Calculated properties

We ran r2SCAN on the (100) surface of CeOsSi3 (I4mm) (10.4 Å film) and found that its electron work function is 4.22 eV. When the (11-20) face of Al4Pt2Ru (R-3m) (10.5 Å film) is calculated with MS-PBEl, the DOS near E_F (about ±0.2 eV) is 0.437 states/eV per atom. We ran rev-vdW-DF2 on the V_Ge^{0} defect (site 3 of 3) in InPt3La2Ge4 (P-4m2) (30-atom cell, from the pure elements) (remark: doubtful: it includes the strain energy of another functional's geometry) and found that its formation energy E_f is 0.86 eV. When LaCu2Sb2Se2O4 (I4/mmm) is calculated with r²SCAN+rVV10, the a is 3.843 Å and the lattice constant c is 24.73 Å. We ran HSE03 on Al3Ag3Co2 (Cm) and found that its total magnetic moment per atom is 0.39 μB/atom. When Mg2Sc2Au3Zn (P-4m2) is calculated with BEEF-vdW, the DOS near E_F (about ±0.4 eV) is 0.520 states/eV per atom. When the (11-20) face of YSr2SbO6 (R-3) (11.7 Å film) is calculated with r2SCAN, the IP is 5.91 eV. We ran HSE06 on the (100) face of AlAu (I4/mcm) (13.1 Å film) and found that its DOS near E_F (about ±0.2 eV) is 0.213 states/eV per atom. When the V_Al^{0} defect (site 1 of 2) in Al6GaAs7 (R3) (56-atom cell) is calculated with HSE06+SOC, the computed largest energy gap near the Fermi level is 1.081 eV, the total spin moment m_s of the cell is 2.945 μB, the largest atomic spin magnetic moment is 0.281 μB and the maximum absolute local orbital moment is 0.006 μB. We ran HSE06 on the V_Ca^{0} defect (14-fold site) in Ag2PdCa3 (P4/mmm) (24-atom cell) (remark: doubtful) and found that its DOS near E_F (about ±0.4 eV) is 0.412 states/eV per atom. When the (100) face of CoNb8 (I4/mmm) (4.8 Å film) is calculated with HISS, the computed VBM–CBM gap is 0.00 eV. When BaCaAs2 (P-6m2) is calculated with r2SCAN, the a is 4.777 Å, the lattice constant c is 6.395 Å, the mass density is 4.299 g cm⁻³, the avg. NN distance r_NN is 2.866 Å and the separation of the closest pair of atoms is 2.531 Å. When the (101) face of Au4Lu (I4/m) (10.5 Å film) is calculated with HSE06 (remark: doubtful: it includes the strain energy of another functional's geometry), the E_surf is 1.31 J/m². When the (110) face of Ni2ZrSc (Fm-3m) (4.5 Å film) is calculated with GAM, the electron work function is 3.34 eV. We ran PBEsol on Cl substituting for Se (next to 2 Cu and 2 Rh) in Cu2RhSe4 (P2/m) (1 in 16) and found that its substitution energy E_sub is -0.11 eV. When the V_Zn^{0} defect (site 3 of 4) in Zn8ScMg3 (P3m1) (36-atom cell) is calculated with LDA, the DOS near E_F (about ±0.4 eV) is 0.373 states/eV per atom.